First-principles data

SrIrSn in P4/nmm was studied in BEEF-vdW, where its cell volume per atom equals 26 Å³/atom.

FeO2 in P42/mnm was studied in AM05 (remark: not the ground state; doubtful), where its DOS near E_F (about ±0.4 eV) equals 0.885 states/eV per atom.

ScZr2Al in I4/mmm was studied in rev-vdW-DF2, where its DOS near E_F (about ±0.2 eV) equals 1.040 states/eV per atom and its mean Fermi speed equals 3.244 10⁵ m/s.

Within DFT-PBEsol, Ta3Li2 in I4/mmm is found to have a B_0 of 66 GPa.

Within DFT-r2SCAN, PtSi4C4Sn in P3m1 is found to have a B_0 of 180 GPa.

ZnPt5 in C2/m was studied in DFT (LDA), where its DOS near E_F (about ±0.2 eV) equals 1.004 states/eV per atom.

Within DFT-HSE06, BaTa2As2O11 in R-3m (biaxially strained by +1.2% in the (11-20) plane) is found to have a calculated minimum direct energy gap of 4.379 eV.

CsRbTeF6 in P3 (biaxially strained by -0.5% in the (0001) plane) was studied in DFT-r2SCAN, where its calculated minimum direct energy gap equals 5.239 eV.